Nb5MoSn2 [P-4m2] by PET-OMat-S (machine-learned potential) → lowest optical phonon frequency at Γ (imaginary shown as negative) 91.30 cm⁻¹
Ti6Al2C [Fm-3m] by PBEsol → magnetic moment per atom 0.21 μB/atom
MnAu$_4$Te$_4$ [I-42m, No. 121] by HSE06 → cell volume per atom 27.7 Å^3/atom
H2TeNF5 [P2_1, #4] by HSE06+D3(BJ) → theoretical smallest direct gap 4.720 eV
Nb2VCr [P4/mmm] by RPA@r2SCAN (remark: doubtful: it includes the strain energy of another functional's geometry) → E$_{form}$ 0.07 eV/atom
RhTiLiGe [F-43m, No. 216] by HSE06 (remark: doubtful) → directionally averaged hole effective mass (harmonic mean) 0.801 m_e
Tl$_5$AlAu$_6$Ba$_2$ [Pm, No. 6] by r2SCAN+D4 → E$_{form}$ -0.39 eV/atom
Mo$_8$Ni$_2$Ta [C2/m, No. 12] by HSE06 → N(E) within ~0.4 eV of E$_F$ 0.654 states/eV per atom
Ag$_2$Au$_2$Ti$_7$Zr [I4mm, No. 107] by LAK → N(E) within ~0.4 eV of E$_F$ 0.615 states/eV per atom
K4Cd4As2BiSb [I4mm] by PET-MAD-S 1.6 (machine-learned potential) → bulk modulus B$_0$ 25 GPa
Rh$_5$Ta [Cmmm, No. 65], -0.5% biaxial strain in the (010) plane by HSE06 → N(E) within ~0.2 eV of E$_F$ 0.491 states/eV per atom, strain-induced change in total energy 1.019 meV/atom, average in-plane stress (tensile positive) -2.376 GPa
Sn$_2$HfSSe$_5$ [P3m1, No. 156], +1.5% uniaxial strain along [1-100], other dimensions held by B1WC → theoretical smallest direct gap 1.834 eV
HgCd$_3$S$_4$ [R3m, No. 160] by r2SCAN → cell volume per atom 25.6 Å^3/atom
Ir2Pt [P-3m1] by PET-OMat-S (machine-learned potential) → bulk modulus B$_0$ 298 GPa
Al$_3$Ti$_5$ [Cmmm, No. 65] by r2SCAN → cell volume per atom 16.3 Å^3/atom
CoRb$_2$F$_6$ [Fm-3m, No. 225], -3.6% uniaxial strain along [001], other dimensions held by HSE06 → magnetic moment per atom 0.11 μB/atom